RhPt12In3 in P4/mmm by r²SCAN => shortest Pt–Pt bond length 2.76 angstrom, NN Rh–Pt separation 2.76 angstrom, NN Pt–In separation 2.83 angstrom
intermetallic NiRh14Al in P4/mmm, No. 123 by r²SCAN => NN Ni–Rh separation 2.67 angstrom, shortest Rh–Rh bond length 2.67 angstrom, NN Rh–Al separation 2.68 angstrom
copper nickel iridium sulfide (CuNiIrS4) in Imma, No. 74 by r²SCAN => NN Cu–S separation 2.27 angstrom, NN Ni–S separation 2.30 angstrom, NN Ir–S separation 2.35 angstrom
intermetallic Mg5InSn4 in P4/mmm, No. 123 by r²SCAN => NN Mg–In separation 3.13 angstrom, NN Mg–Sn separation 3.13 angstrom